When Al3NAs2 [#119] ([110] axis strained uniaxially by -0.75%) is calculated with r²SCAN, the energy relative to the unstrained cell is 0.398 meV/atom and the uniaxial stress, positive in tension is -0.946 GPa.

When Tl2ZrF6 [#164] (+1% isotropic strain within the (0001) plane) is calculated with PBEsol, the energy relative to the unstrained cell is 0.486 meV/atom and the mean in-plane stress, positive in tension is 0.446 GPa.

We ran PET-MAD-S 1.6 (machine-learned potential) on antiperovskite Ca3AuN ([001] axis strained uniaxially by +2.4%) and found that its energy relative to the unstrained cell is 3.757 meV/atom and its uniaxial stress, positive in tension is 2.204 GPa.

When chalcostibite copper antimony disulfide [#62] (-0.8% isotropic strain within the (001) plane) is calculated with PET-OMat-S+D3(BJ) (machine-learned potential), the energy relative to the unstrained cell is 0.790 meV/atom and the mean in-plane stress, positive in tension is -0.795 GPa.